Computed values

compound & case & method & remark & theoretical band gap of the undoped host [eV] \\
\hline
Sn-doped GaSb (F-43m, 6.25% of Ga sites substituted, 1.1×10²¹ cm⁻³) & without spin-orbit coupling, r2SCAN+rVV10 cell size and shape kept as before doping, periodically spaced neutral dopants & LAK on r2SCAN geometries & not checked against measurements & 0.754 \\
SiC (polytype 3C, space group F-43m, dopant Be, C-site dopant occupancy 3.12%, concentration 1.5×10²¹ cm⁻³) & ordered doping, neutral -42m-symmetry centers, lattice parameters constrained to undoped r2SCAN values, excluding spin-orbit coupling & HSE06 on r2SCAN geometries & not checked against measurements & 2.223 \\
AlAs (F-43m) with Ge on 3.12% of the Al sites (6.8×10²⁰ cm⁻³) & periodic array of neutral dopants, at the undoped r2SCAN lattice, no spin-orbit coupling & HSE06 on r2SCAN geometries & not checked against measurements & 2.086 \\
cubic BN (F-43m) with Ge on 1.56% of the N sites (1.3×10²¹ cm⁻³) & periodic array of neutral dopants, at the undoped r2SCAN lattice, site symmetry 3m, no spin-orbit coupling & HSE06 on r2SCAN geometries & not checked against measurements & 5.786 \\